Simulation summary

Compound  Symmetry  Method  Intraband plasma frequency [eV]  Square root of the mean-square Fermi velocity [×10⁵ m/s]  Resistivity–mean free path product (ρλ) [×10⁻¹⁶ Ω m²]  Lowest free-carrier plasma energy [eV]  Drude plasma energy (maximum over directions) [eV]  ρλ product along the best axis [×10⁻¹⁶ Ω m²]
Ti-Rh-Ir compound Ti4RhIr  P4/mmm  r²SCAN  3.79  4.72  16.2  3.08  4.09  13.9
La-Cr-Al compound LaCrAl5  P4/mmm  r²SCAN  3.15  4.36  24.0  1.86  3.63  19.2